Computed values

PBEsol on r2SCAN geometries run on MoP (space group P-6m2), dissolved Li, rich limits set by the pure elements or spontaneous vacancies, ignoring other compounds (remark: not checked against measurements) finished: equilibrium activation energy for diffusion by the interstitial mechanism, relative to its most stable site (Mo-rich limit) = 2.81 eV, equilibrium activation energy for diffusion by the interstitial mechanism, relative to its most stable site (P-rich limit) = 4.34 eV
PBEsol on r2SCAN geometries run on W (space group Pm-3n), Li solute (remark: the same calculation in r2SCAN missed its lab check) finished: activation energy for interstitial diffusion at equilibrium, referenced to the most stable site = 3.50 eV
optB86b-vdW on r2SCAN geometries run on TaN (space group P-62m), Ag solute, rich limits set by the pure elements or spontaneous vacancies, ignoring other compounds (remark: not checked against measurements; may not be converged with the cell's size; this route is in doubt) finished: equilibrium activation energy for diffusion by the interstitial mechanism, relative to its most stable site (Ta-rich limit) = 8.20 eV, equilibrium activation energy for diffusion by the interstitial mechanism, relative to its most stable site (N-rich limit) = 10.88 eV
r2SCAN run on Mo3Si (space group Pm-3n), Pt solute, rich limits set by the pure elements or spontaneous vacancies, ignoring other compounds (remark: not checked against measurements; a lower, disordered structure isn't counted; this route is in doubt) finished: equilibrium activation energy for diffusion by the interstitial mechanism, relative to its most stable site (Mo-rich limit) = 7.67 eV, equilibrium activation energy for diffusion by the interstitial mechanism, relative to its most stable site (Si-rich limit) = 6.36 eV
optB86b-vdW on r2SCAN geometries run on HfN (space group Fm-3m), Sn solute, rich limits set by the pure elements or spontaneous vacancies, ignoring other compounds (remark: not checked against measurements) finished: equilibrium activation energy for diffusion by the interstitial mechanism, relative to its most stable site (Hf-rich limit) = 10.03 eV, equilibrium activation energy for diffusion by the interstitial mechanism, relative to its most stable site (N-rich limit) = 11.69 eV
RPBE on r2SCAN geometries run on V2N (space group P-31m), Ir solute, rich limits set by the pure elements or spontaneous vacancies, ignoring other compounds (remark: not checked against measurements) finished: equilibrium activation energy for diffusion by the interstitial mechanism, relative to its most stable site (V-rich limit) = 4.43 eV, equilibrium activation energy for diffusion by the interstitial mechanism, relative to its most stable site (N-rich limit) = 5.71 eV
PBEsol on r2SCAN geometries run on HfB2 (space group P6/mmm), Fe solute, rich limits set by the pure elements or spontaneous vacancies, ignoring other compounds (remark: not checked against measurements; may not be converged with the cell's size; a moment differs between the k-meshes; this route is in doubt) finished: equilibrium activation energy for diffusion by the interstitial mechanism, relative to its most stable site (Hf-rich limit) = 6.53 eV, equilibrium activation energy for diffusion by the interstitial mechanism, relative to its most stable site (B-rich limit) = 8.09 eV
r2SCAN run on Ta2C (space group P-3m1), Ge solute, rich limits set by the pure elements or spontaneous vacancies, ignoring other compounds (remark: not checked against measurements) finished: equilibrium activation energy for diffusion by the interstitial mechanism, relative to its most stable site (Ta-rich limit) = 5.50 eV, equilibrium activation energy for diffusion by the interstitial mechanism, relative to its most stable site (C-rich limit) = 6.01 eV
PBEsol on r2SCAN geometries run on TiC (space group Fm-3m), dissolved Cr, rich limits set by the pure elements or spontaneous vacancies, ignoring other compounds (remark: not checked against measurements) finished: equilibrium activation energy for diffusion by the interstitial mechanism, relative to its most stable site (Ti-rich limit) = 6.42 eV, equilibrium activation energy for diffusion by the interstitial mechanism, relative to its most stable site (C-rich limit) = 7.09 eV
RPBE on r2SCAN geometries run on RuSi (space group Pm-3m), Mn solute, rich limits set by the pure elements or spontaneous vacancies, ignoring other compounds (remark: not checked against measurements) finished: equilibrium activation energy for diffusion by the interstitial mechanism, relative to its most stable site (Ru-rich limit) = 6.15 eV, equilibrium activation energy for diffusion by the interstitial mechanism, relative to its most stable site (Si-rich limit) = 6.62 eV
RPBE on r2SCAN geometries run on ZrN (space group Fm-3m), dissolved V, rich limits set by the pure elements or spontaneous vacancies, ignoring other compounds (remark: not checked against measurements) finished: equilibrium activation energy for diffusion by the interstitial mechanism, relative to its most stable site (Zr-rich limit) = 6.75 eV, equilibrium activation energy for diffusion by the interstitial mechanism, relative to its most stable site (N-rich limit) = 8.72 eV
r2SCAN run on TiSi2 (space group Cmcm), Pd solute, rich limits set by the pure elements or spontaneous vacancies, ignoring other compounds (remark: not checked against measurements) finished: equilibrium activation energy for diffusion by the interstitial mechanism, relative to its most stable site (Ti-rich limit) = 5.49 eV, equilibrium activation energy for diffusion by the interstitial mechanism, relative to its most stable site (Si-rich limit) = 4.79 eV
PBEsol on r2SCAN geometries run on HfC (space group Fm-3m), dissolved Cd, rich limits set by the pure elements or spontaneous vacancies, ignoring other compounds (remark: not checked against measurements) finished: equilibrium activation energy for diffusion by the interstitial mechanism, relative to its most stable site (Hf-rich limit) = 7.62 eV, equilibrium activation energy for diffusion by the interstitial mechanism, relative to its most stable site (C-rich limit) = 6.86 eV
PBEsol on r2SCAN geometries run on Hf (space group P63/mmc), Li solute (remark: the same calculation in r2SCAN missed its lab check) finished: activation energy for interstitial diffusion at equilibrium, referenced to the most stable site = 2.30 eV
optB86b-vdW on r2SCAN geometries run on NbSi2 (space group P6222), Ni solute, rich limits set by the pure elements or spontaneous vacancies, ignoring other compounds (remark: not checked against measurements) finished: equilibrium activation energy for diffusion by the interstitial mechanism, relative to its most stable site (Nb-rich limit) = 2.90 eV, equilibrium activation energy for diffusion by the interstitial mechanism, relative to its most stable site (Si-rich limit) = 2.25 eV
optB86b-vdW on r2SCAN geometries run on Ni2Si (space group Pnma), Ta solute, rich limits set by the pure elements or spontaneous vacancies, ignoring other compounds (remark: not checked against measurements; the whole cell distorts, so it may depend on the cell's size; this route is in doubt) finished: equilibrium activation energy for diffusion by the interstitial mechanism, relative to its most stable site (Ni-rich limit) = 5.28 eV, equilibrium activation energy for diffusion by the interstitial mechanism, relative to its most stable site (Si-rich limit) = 4.93 eV
RPBE on r2SCAN geometries run on ZrSi2 (space group Cmcm), Zn solute, rich limits set by the pure elements or spontaneous vacancies, ignoring other compounds (remark: not checked against measurements) finished: equilibrium activation energy for diffusion by the interstitial mechanism, relative to its most stable site (Zr-rich limit) = 4.23 eV, equilibrium activation energy for diffusion by the interstitial mechanism, relative to its most stable site (Si-rich limit) = 3.40 eV
optB86b-vdW on r2SCAN geometries run on WC (space group P-6m2), Zn solute, rich limits set by the pure elements or spontaneous vacancies, ignoring other compounds (remark: not checked against measurements) finished: equilibrium activation energy for diffusion by the interstitial mechanism, relative to its most stable site (W-rich limit) = 5.45 eV, equilibrium activation energy for diffusion by the interstitial mechanism, relative to its most stable site (C-rich limit) = 5.94 eV
RPBE on r2SCAN geometries run on W2C (space group P-31m), Rh solute, rich limits set by the pure elements or spontaneous vacancies, ignoring other compounds (remark: not checked against measurements) finished: equilibrium activation energy for diffusion by the interstitial mechanism, relative to its most stable site (W-rich limit) = 4.89 eV, equilibrium activation energy for diffusion by the interstitial mechanism, relative to its most stable site (C-rich limit) = 4.94 eV
r2SCAN run on Nb2N (space group P-31m), Mg solute, rich limits set by the pure elements or spontaneous vacancies, ignoring other compounds (remark: not checked against measurements) finished: equilibrium activation energy for diffusion by the interstitial mechanism, relative to its most stable site (Nb-rich limit) = 6.91 eV, equilibrium activation energy for diffusion by the interstitial mechanism, relative to its most stable site (N-rich limit) = 8.49 eV
r2SCAN run on ZrC (space group Fm-3m), Mo solute, rich limits set by the pure elements or spontaneous vacancies, ignoring other compounds (remark: not checked against measurements) finished: equilibrium activation energy for diffusion by the interstitial mechanism, relative to its most stable site (Zr-rich limit) = 8.15 eV, equilibrium activation energy for diffusion by the interstitial mechanism, relative to its most stable site (C-rich limit) = 9.30 eV
PBEsol on r2SCAN geometries run on MoSi2 (space group I4/mmm), Co solute, rich limits set by the pure elements or spontaneous vacancies, ignoring other compounds (remark: not checked against measurements; may not be converged with the cell's size; this route is in doubt) finished: equilibrium activation energy for diffusion by the interstitial mechanism, relative to its most stable site (Mo-rich limit) = 3.98 eV, equilibrium activation energy for diffusion by the interstitial mechanism, relative to its most stable site (Si-rich limit) = 5.40 eV
RPBE on r2SCAN geometries run on Ni3Si (space group Pm-3m), Li solute, rich limits set by the pure elements or spontaneous vacancies, ignoring other compounds (remark: not checked against measurements) finished: equilibrium activation energy for diffusion by the interstitial mechanism, relative to its most stable site (Ni-rich limit) = 3.33 eV, equilibrium activation energy for diffusion by the interstitial mechanism, relative to its most stable site (Si-rich limit) = 3.73 eV
optB86b-vdW on r2SCAN geometries run on Mo2C (space group Pbcn), dissolved Re, rich limits set by the pure elements or spontaneous vacancies, ignoring other compounds (remark: not checked against measurements) finished: equilibrium activation energy for diffusion by the interstitial mechanism, relative to its most stable site (Mo-rich limit) = 6.07 eV, equilibrium activation energy for diffusion by the interstitial mechanism, relative to its most stable site (C-rich limit) = 6.35 eV